Computed values

non-crystalline InGaZnO4 formed by cooling at 270 kelvin per picosecond, H atom (neighbours In at 1.73 Å (which has 5 O); nearest O at 2.43 and 2.68 Å) at an O vacancy holding two H (charge 0; as two H on metals; the missing O was bonded to 1 In, 1 Ga and 2 Zn; nearest metals Ga at 1.9 Å, Zn at 2.1 Å, Zn at 3.1 Å, In at 3.3 Å and In at 3.4 Å) by HSE06 on r²SCAN geometries (remark: such values missed their lab check, which had only other elements; a learned potential made the glass; includes a lasting rearrangement of the glass) -> quadrupolar coupling C_Q(²H) 0.062 MHz, EFG tensor asymmetry 0.06